Calculated properties

thermal (plasma-free) ALD of Mo on Mo(110), MoOCl3 + (CH3)2NNH2 chemistry, doses: 10 Pa for 2 s then 100 Pa for 10 s, with 5 s purges | a mean-field microkinetic model on r2SCAN+rVV10//rev-vdW-DF2 (worse than guessing on published processes) (remark: this model missed its lab check; saturation is unsure, as dense layers rebuild the surface; no growth of Mo; that may be false, as this functional puts deposition too far uphill; not yet steady) | net Mo growth per cycle at 100 °C 0.00 atoms/nm²
Mo3Si film grown by thermal ALD from successive MoO2Cl2, SiH4 and H2 exposures, in that order, on Si-terminated Mo3Si(110), doses: 10 Pa for 2 s then 100 Pa for 10 s then 100 Pa for 10 s, with 5 s purges | a mean-field microkinetic model on RPBE//rev-vdW-DF2 (worse than guessing on published processes) (remark: this model missed its lab check; some by-products' volatility is assumed; saturation is unsure, as dense layers rebuild the surface; no growth of Mo3Si, with solid SiO2 favoured; that may be false, as this functional puts deposition too far uphill; not yet steady) | net Mo growth per cycle at 100 °C 0.00 atoms/nm² | net Si growth per cycle at 100 °C 0.0056 atoms/nm²
thermal ALD of MoSi2 on the Si-terminated (112) face of MoSi2 in its tetragonal structure (Mo(C6H6)2 pulse then Si2H6 pulse), doses: 10 Pa for 2 s then 100 Pa for 10 s, with 5 s purges | a mean-field microkinetic model on rev-vdW-DF2 (worse than guessing on published processes) (remark: this model missed its lab check; the model has no sink for the precursor's carbon, so any that stays limits growth; saturation is unsure, as dense layers rebuild the surface; no growth of MoSi2; that may be false, as this functional puts deposition too far uphill; the lack of growth may be false, as a ligand can't leave in the model) | net Mo growth per cycle at 200 °C 0.00 atoms/nm² | net Si growth per cycle at 200 °C 0.00 atoms/nm²